DFT results

CuIn2 [C2/m, #12]; PET-OMAD-S (machine-learned potential); formation energy 0.1 eV/atom
Al4PAs2Sb [R3m]; SevenNet-0 (machine-learned potential); formation energy -0.4 eV/atom